DD-RSH-CAM gives the Ti interstitial in ordered Mg0.75Cd0.25Te [P-43m, No. 215] (atomically ordered alloy) a distance from the Ti atom to its nearest neighbour, Te (charge +2) of 3.06 Å, a distance from the Ti atom to its nearest neighbour, Cd (charge +1) of 2.97 Å and a distance from the Ti atom to its nearest neighbour, Cd (charge 0) of 2.75 Å.